Q: What does harmonic transition-state theory on rev-vdW-DF2 give for the reaction AlCpCl2* → AlCl2* + (Cp)* on Al/Cu-terminated θ-CuAl2(101) (remark: this method missed its lab check on barriers)?
A: The log10 k_f(200 °C) in s⁻¹ is 6.7, the log10 k_f(300 °C) in s⁻¹ is 7.7, the log10 k_f(400 °C) in s⁻¹ is 8.5, the lg(k_rev/s⁻¹) at 300 °C, site-normalised, unit coverages is 9.0 and the log₁₀ of the surface reaction probability per collision from the gas phase at 300 °C is 0.0.

Task: estimate the harmonic transition-state theory on optB88-vdW//rev-vdW-DF2 result for Mo(N(CH3)2)4* → Mo(N(CH3)2)3* + N(CH3)2* on Si-precovered Mo(110) (11.4 Si nm⁻²) (1.75 nm² cell) (remark: the same calculation in rev-vdW-DF2 missed its lab check on clean surfaces' barriers; includes a transfer of charge that depends on the cell, and is probably overstated; the surface itself rearranges; DFT didn't follow the whole path; may be too fast, as any rise to the separated fragments isn't counted).
Answer: log10 k_f(200 °C) in s⁻¹ 7.3, log10 k_f(300 °C) in s⁻¹ 7.9 and log10 k_f(400 °C) in s⁻¹ 8.4

Task: estimate the HSE06 on r²SCAN+rVV10 geometries result for O-doped 2H-WSe2 (P63/mmc) with 2.08% of Se sites substituted (6.7×10²⁰ cm⁻³) (bulk layered crystal, periodic array of neutral dopants, at the undoped r2SCAN+rVV10 lattice, no spin-orbit coupling) (remark: not checked against measurements).
Answer: dopant-induced shift of the lowest CBM sublevel 0.024 eV, spectral weight (split conduction band edge, lowest level) 72 %, shift with doping of the next-to-lowest level of the split conduction band minimum (CBM) 0.076 eV, spectral weight (split conduction band edge, 2nd-lowest level) 12 %, energy shift due to doping of the third-lowest-lying level of the split conduction band bottom 0.150 eV and third-lowest split CB-edge level spectral weight 13 %

Q: What does DFT-r2SCAN give for a sulfur atom occupying a carbon lattice site paired with a titanium atom occupying a silicon lattice site (S_C–Ti_Si) in 4H-silicon carbide (4H polytype, charge +2, on the C site with 4 Si at 1.89 Å and the Si site with 4 C at 1.88 to 1.89 Å)?
A: The Bader atomic charge at a single Si site (distance to defect centre: 5.5 Å) is 2.70 e.